Computed values

crystal, space group, case, theory, remark, result
triclinic O₆OsSr₃, P-1, "neutral Sr-site vacancy (VSr) (5-fold site), 30-atom supercell, referenced to the pure elements", OFR2, doubtful: it includes the strain energy of another functional's geometry, defect formation energy 4.6 eV
HfTiZr2Se2Te6, P1, -, optB88-vdW, -, density of states within about 0.4 eV of the Fermi level 0.326 states/eV per atom
monoclinic CoNi₂Ru₃ (0 1 0) surface, Cm, slab thickness = 3.9 Å, MACE-MPA-0 (machine-learned potential), -, surface energy 2.5 J/m²
monoclinic GeSSe₉Sn₄, Cm, "free-standing 2D crystal, layer number N = 1", rVV10, doubtful, ionization potential 6.0 eV
hexagonal NaPRb₂ (10-10) surface, P6₃/mmc, slab thickness = 13.7 Å, r²SCAN+SOC, -, ionization potential 2.2 eV
orthorhombic FePRe (0 1 0) surface, Pnma, slab thickness = 3.7 Å, DFT-r2SCAN, doubtful: it includes the strain energy of another functional's geometry, surface energy 2.0 J/m²
ZnIn4P4S, R3m, "(11-20) surface, 4.1 Å film", HSE12s, -, electron affinity 3.5 eV
tetragonal CuPdSn, I4/mmm, "neutral antisite Cu on the Sn sublattice (CuSn), 30-atom supercell, referenced to the pure elements", MS-PBEl, doubtful: it includes the strain energy of another functional's geometry, defect formation energy 1.5 eV